DFT results

free-standing HfO₂(111) (rhombohedral R3 parent phase, thickness of 5 cation layers), indexed on a 5.1 × 5.1 × 5.1 Å cell, with 2 H2O taken up on each face per 44 Å² cell, faces named by its polarization as cut | r2SCAN+rVV10 (remark: not checked against measurements; the film left that phase as it relaxed, and what it became depends on the search) | mean bond length of O bound to 3 cations (at the polarization's negative face): 2.10 Å | mean Bader charge of O bound to 3 cations (at the polarization's negative face): -1.32 e | mean bond length of O bound to 4 cations (at the polarization's negative face): 2.24 Å | mean Bader charge of O bound to 4 cations (at the polarization's negative face): -1.37 e | mean bond length of OH bound to 1 cation (at the polarization's negative face): 2.02 Å | mean Bader charge of OH bound to 1 cation (at the polarization's negative face): -0.65 e
a free-standing (001) film of 2 cation layers cut from polar orthorhombic (Pca21) ZrO2, polar axis c, with 2 H2O taken up on each face per 27 Å² cell, faces named by its polarization as cut | r2SCAN+rVV10 (remark: not checked against measurements; the film left that phase as it relaxed, and what it became depends on the search) | mean bond length of O bound to 3 cations (at the polarization's positive face): 2.10 Å | mean Bader charge of O bound to 3 cations (at the polarization's positive face): -1.31 e | mean bond length of OH bound to 2 cations (at the polarization's positive face): 2.21 Å | mean Bader charge of OH bound to 2 cations (at the polarization's positive face): -0.70 e
free-standing Hf₀.₅Zr₀.₅O₂ slab (parent phase: monoclinic P21/c, orientation: (111), cation layers: 5), interleaved Hf and Zr planes, each face modified by 4 replacement(s) of one O with 2 F per 49 Å² cell | r2SCAN+rVV10 (remark: not checked against measurements) | mean bond length of O bound to 3 cations (at the face with the lower vacuum level): 2.07 Å | mean Bader charge of O bound to 3 cations (at the face with the lower vacuum level): -1.29 e | mean bond length of O bound to 4 cations (at the face with the lower vacuum level): 2.22 Å | mean Bader charge of O bound to 4 cations (at the face with the lower vacuum level): -1.35 e